DFT results

With DFT-r2SCAN, we obtain for Ba2CdH6 in Fm-3m, cubic (remark: without LO-TO splitting) a highest zone-center phonon frequency of 1236 cm-1.
Calculations on LaMo2Si2C in P4/mmm, tetragonal (+2.4% [110] uniaxial strain) with PET-OMAD-S (machine-learned potential) (remark: without LO-TO splitting) yield a highest zone-center phonon frequency of 562 cm-1.